Computed values

Compound	Symmetry	Theory	Volume per atom [Å³/atom]
cubic B₃Co₁₀Sn	Fm-3m	r²SCAN	10
trigonal I₃La₄Sn₂	P-3m1	optB86b-vdW	37